DFT results

Q: What does r2SCAN ΔSCF give for an In atom (with a share of the trapped electrons; neighbours O at 2.08, 2.20, 2.25 and 2.32 Å; nearest metal In at 2.74 Å; 4.47 Å from the defect) at interstitial H (charge -1; as a hydroxyl; nearest metals Zn at 2.5 Å, In at 2.7 Å, In at 2.7 Å, Zn at 3.1 Å and In at 3.3 Å) in low-density amorphous InGaZnO4 (5.24 g/cm³) (remark: not checked against measurements; a learned potential made the glass; it may ionize in a larger cell; metals trap two of the electrons, and in HSE06 such forms are almost never as stable as charge +1; includes a lasting rearrangement of the glass; without the cell's charged background, about 0.2 eV higher per unit of positive charge)?
A: The In 3d core-level shift (CLS) from the mean In binding energy in the pristine film is -0.73 eV.